We ran RPBE//rev-vdW-DF2 on N2H4* decomposition to 2 NH2* on the (111) surface of rhodium already carrying 1.9 cyclopentadienyl (Cp) groups per square nanometer (in-plane cell area 1.57 nm²) (remark: any barrier to entering the layer is left out) and found that its ETS − E(gas-phase reactant) is 0.24 eV. When (CH3)3CNH2* → (CH3)3CNH* + H* on Mo(110) already carrying 1.8 × 10¹⁴ CH2CHCHCH2/cm² (1.12 nm² surface supercell) is calculated with rev-vdW-DF2 (remark: this method missed its lab check on clean surfaces' barriers; the layer has a lower arrangement that the search missed; any barrier to entering the layer is left out), the ETS − E(gas-phase reactant) is -0.49 eV. When the reaction Ru(CH2CHCH2)2(cod)* → Ru(CH2CHCH2)(cod)* + CH2CHCH2* on Ru(0001) precovered with 1.9 CH2CHCH2 per nm² (1.59 nm² cell, cod: 1,5-cyclooctadiene) is calculated with optB88-vdW//rev-vdW-DF2 (remark: the same calculation in rev-vdW-DF2 missed its lab check on clean surfaces' barriers; the path may rise further; a lower path may have been missed; any barrier to entering the layer is left out; only an estimate, as no saddle converged), the ETS − E(gas-phase reactant) is -0.83 eV. We ran RPBE//rev-vdW-DF2 on the formation of CH2CH2I* and H* from CH3CH2I* on the Ir(111) slab with Cp preadsorbed at a surface density of 1.9 nm⁻² (1.61 nm² surface supercell) (remark: the layer has a lower arrangement that the search missed; any barrier to entering the layer is left out; further bonds break past the saddle) and found that its ETS − E(gas-phase reactant) is 0.61 eV.